Task: estimate the r²SCAN result for the CaZrSi₂ (010) surface (Amm2, #38) (6.1 Å film).
Answer: N(E_F) 0.622 states/eV per atom

Q: What does GGA-PBE give for SbGaSe₂Te (R3m, #160)?
A: The N(E_F) is 0.147 states/eV per atom.

Q: What does GGA-PBE give for the (001) surface of TaSi2 (I4/mmm) (16.3 Å film)?
A: The N(E_F) is 0.312 states/eV per atom.

Task: estimate the r²SCAN result for a (010) film of PtNiGeSi (about 12 Å thick, with Pd for the outermost Pt).
Answer: N(E_F) 0.413 states/eV per atom